We ran r²SCAN ΔSCF on r²SCAN+rVV10 geometries on a C atom (bonded to 3 H and C; one of 2 alike) of intact adsorbed Mg(EtCp)2 on OH-terminated α-cristobalite SiO$_{2}$(101) bearing 4.9 single Si–OH groups per square nanometer (adsorbed at an areal density of 0.61/nm²) (remark: not checked against measurements) and found that its core-level C 1s binding-energy shift (relative to C bonded to 3 H and C in gaseous Mg(EtCp)2, a mean over 2 such atoms) is -0.83 eV, its initial-state part of the C 1s shift (relative to C bonded to 3 H and C in gaseous Mg(EtCp)2, a mean over 2 such atoms) is -0.26 eV and its final-state (screening) part of the C 1s shift (relative to C bonded to 3 H and C in gaseous Mg(EtCp)2, a mean over 2 such atoms) is -0.57 eV.
We ran r²SCAN molecular dynamics on the recoil ejection of Br from the surface of reconstructed bare monoclinic HfO$_{2}$(001) with O then replaced by 2 Br at 0.9 per nm² (T = 0 K, cell area A = 1.06 nm², E$_{recoil}$ = 6.328 eV, outward and ⊥ surface, Br bound to 3 substrate Hf atoms, height −0.69 Å relative to the topmost atom, single trajectory) and found that its maximum restoring force F$_{max}$ on Br is 2.22 eV/Å, its outward z-displacement of Br at max. force is 1.10 Å, its outgoing angle θ$_{out}$ measured from the normal as the Br gets clear of the surface is 10 degrees, its E$_{kin}$,∥(Br) on clearing the surface is 0.03 eV, its total kinetic energy of the slab atoms at the moment the Br comes clear is 0.16 eV and its greatest atomic displacement in the substrate at the instant the recoiling Br escapes is 0.22 Å.
We ran DD-r²SCAN on an interstitial tantalum atom in alpha-Al$_{2}$O$_{3}$ (space group R$\bar{3}$c) (spin magnetic moments of 1 and 0 μB in charge states +4 and +3, respectively) (remark: the same atoms are lower as another defect; a lower electronic state was found; an unsure charge correction; one vibration describes it poorly; such barriers missed their lab check, and real ones can be far lower) and found that its Marcus-theory energy barrier to electron capture, initial charge +4 is 1.30 eV and its activation barrier for capture of a hole at charge +3, Marcus model is 0.92 eV.
When the reaction Sn(NH2)* + F* + NH3(g) → Sn(NH2)2* + HF(g) at a top Sn atom (originally bonded to 5 O and 1 F) on fluorinated rutile SnO2(110), with 9.3 F per nm² (1.29 nm² cell) is calculated with r²SCAN+rVV10 (remark: not checked against measurements; a state may be metastable; sensitive to the slab's thickness), the reaction energy of ligand uptake is 2.18 eV.
We ran r²SCAN+rVV10 on the band of the bend of CH bonded to two C, Pt and Ru (mixed with the C-C stretch of CH bonded to two C, Pt and Ru; the 5th highest in wavenumber of 8 such; 2 modes per cell) at the reacting site after the step Pt(MeCp)Me3 → C9H15Pt* + H* (Pt(MeCp)Me3 dissociates at a C-H bond of the ring's methyl) on bare Ru(0001) (1.0 nm² cell) (remark: such values missed their lab check in r2SCAN+rVV10; the product may have lower forms) and found that its intensity-weighted band centre (harmonic) is 1021 1/cm.
We ran r²SCAN on PBEsol geometries on a random distribution of Hf on the Cu sublattice of cubic Cu (space group Fm$\bar{3}$m) (N$_{defects}$/N$_{sites}$ = 12.0/100) and found that its approximate relative contribution of copper to the PDOS at E$_{F}$ is 71 % and its approximate relative contribution of hafnium to the PDOS at E$_{F}$ is 29 %.
We ran r²SCAN+rVV10 on a surface Rh atom (bonded to 9 Rh, and to Co of the adsorbate; level with the adsorbate-free surface's top heavy atom; one of 3 alike) beside the adsorbed product of the step Co(C5H5)(CO)* → Co(C5H5)* + CO* (earlier: CoCp(CO)2 dissociates at its bond to CO) on bare Rh(111) (coverage 1.01 per nm²) (remark: may be in another magnetic state; the product may have lower forms) and found that its lower end of the Rh–Rh bond-length range is 2.61 Å, its longest Rh–Rh bond length is 2.76 Å and its substrate–adsorbate bond distance d(Rh–Co) is 2.42 Å.
We ran PBEsol ΔSCF on r²SCAN+rVV10 geometries on a C atom (bonded to H, 2 C and Pt; one of 2 alike) of intact adsorbed Pt(MeCp)Me3 on clean β-Si$_{3}$N$_{4}$(0001) slab (adsorbed at an areal density of 0.67/nm²) (remark: not checked against measurements; the surface is metastable, as it has a lower form; partly dissociated, with a bond stretched by over 18%; at best metastable, as a reacted form is lower) and found that its core-level C 1s binding-energy shift (relative to C bonded to H, 2 C and Pt in gaseous Pt(MeCp)Me3, a mean over 2 such atoms) is -0.01 eV.
We ran DFT (r2SCAN) on an O atom (bonded to 1 In and 2 Ga; 3.86 Å from the defect) at an O vacancy with one H 2.4 Å away (charge -1; as H on metal; the missing O was bonded to 3 Ga; the metals nearest to the vacant site are Ga at 1.4 Å, Zn at 2.0 Å, Ga at 2.3 Å, Zn at 3.0 Å and Ga at 3.2 Å) in amorphous In-Ga-Zn oxide (In:Ga:Zn = 1:2:1) (remark: not checked against measurements; a learned potential made the glass; metals trap two of the electrons, and in HSE06 such forms are almost never as stable as charge +1; without the cell's charged background, about 0.2 eV higher per unit of positive charge; with the core hole its sign may differ) and found that its initial-state O 1s core-level binding energy shift relative to the O average in the defect-free film is -0.08 eV and its O 1s BE shift (initial state only, same atom, defective minus pristine) is 0.11 eV.
When atomic H adsorbed on Al-terminated γ-TiAl(110) precovered with 17.5 Al per nm² (slab cell with a surface area of 1.37 nm²) is calculated with r²SCAN+rVV10//rev-vdW-DF2 (remark: the same calculation in rev-vdW-DF2 missed its lab check on clean surfaces; the slab's lower magnetic state isn't used), the E$_{form}$ (ref. H$_{2}$(g)) is -0.14 eV and the adsorption energy difference from the bare surface (positive if weaker) is 0.50 eV.
We ran hybrid DFT (HSE06) on a nitrogen self-interstitial complexed with zirconium on the aluminum site in w-AlN (charge +1, spin 1/2, about C1 symmetry, nucleus: N with 1 N at 1.34 Å, 2 Al at 1.87 to 1.91 Å and 1 Zr at 2.16 Å, part of the defect, 1.34 Å from the atom with the most spin) and found that its isotropic hyperfine parameter A$_{iso}$ of ¹⁴N is 6.21 MHz, its axial part b of the ¹⁴N hyperfine interaction (A∥ = a$_{iso}$ + 2b) is 15.2 MHz, its Voronoi spin population of the atom is 0.256 electrons, its N$_{s}$↑ − N$_{s}$↓ in the atom's PAW sphere is 0.005 electrons and its local p-channel spin population (PAW-sphere projection) is 0.180 electrons.
When an oxygen self-interstitial complexed with niobium on the zirconium site in monoclinic ZrO$_{2}$ (space group P2$_{1}$/c) (charge 0, spin 1/2, about C1 symmetry, nucleus: O with 3 Zr at 2.04 to 2.18 Å, 2.56 Å from the atom with the most spin) is calculated with DD-PBE0 on HSE06 geometries (remark: this charge is never the stable one), the ¹⁷O isotropic hyperfine coupling constant is -6.97 MHz, the uniaxial hyperfine constant b of the oxygen-17 nucleus (A∥ = a + 2b) is -5.30 MHz, the ¹⁷O quadrupole coupling constant is -0.85 MHz and the Voronoi spin population of the atom is 0.029 electrons.